Calculated properties

At the TPSS level, ScInY2N4 (space group C2/m) shows a theoretical E<sub>g</sub> (direct) of 1.432 eV. According to WC, VPtAl (space group F-43m) (remark: doubtful: the gap is so narrow that the bands may be crossed or inverted) has a theoretical E<sub>g</sub> (direct) of 0.065 eV. At the HSE level, ordered Mg<sub>0.5</sub>Cd<sub>1.5</sub>SnO<sub>4</sub> (space group R-3m) shows a theoretical E<sub>g</sub> (direct) of 2.090 eV. At the vdW-DF-cx level, NaCuC<sub>2</sub> (space group P4/mmm) shows a theoretical E<sub>g</sub> (direct) of 1.029 eV. According to DD-r2SCANH, KLi<sub>2</sub>F<sub>3</sub> (space group I4/mmm) has a theoretical E<sub>g</sub> (direct) of 13.16 eV. According to HSE, ScAgSeTe (space group R-3m) has a theoretical E<sub>g</sub> (direct) of 2.127 eV and a directionally averaged hole effective mass (harmonic mean) of 0.691 m_e. At the PBEsol+D3 level, Al2NP (space group Pmn21) (at 6 GPa) (remark: doubtful: the gap is so narrow that the bands may be crossed or inverted) shows a theoretical E<sub>g</sub> (direct) of 0.196 eV. At the RS-DDH level, Cs<sub>5</sub>CuO<sub>2</sub>Te (space group P4/mmm) shows a theoretical E<sub>g</sub> (direct) of 2.901 eV. According to HSE, Ba<sub>2</sub>InO<sub>3</sub>Br (space group P4/nmm) (-1% equibiaxial strain in (001)) has a theoretical E<sub>g</sub> (direct) of 3.907 eV. At the HSE level, β-PbO2 (space group P42/mnm) (+2.4% biaxial strain in the (100) plane) (remark: doubtful: the gap is so narrow that the bands may be crossed or inverted) shows a theoretical E<sub>g</sub> (direct) of 0.450 eV. At the TASK level, ordered Hf<sub>0.5</sub>Zr<sub>0.5</sub>S<sub>1.5</sub>Se<sub>0.5</sub> (space group Pm) (uniaxially strained by +2% along [001]) shows a theoretical E<sub>g</sub> (direct) of 1.663 eV. According to PBE0-1/3+SOC, Ba<sub>2</sub>CaCl<sub>6</sub> (space group P-62m) has a theoretical E<sub>g</sub> (direct) of 6.787 eV, an arithmetic mean of the Voigt and Reuss shear moduli of 16.50 GPa, an isotropic Young's modulus in the Voigt–Reuss–Hill (VRH) scheme of 43.41 GPa, a single-crystal elastic constant C11 of 60.02 GPa, a single-crystal elastic constant C12 of 33.55 GPa and a single-crystal elastic constant C13 of 26.96 GPa.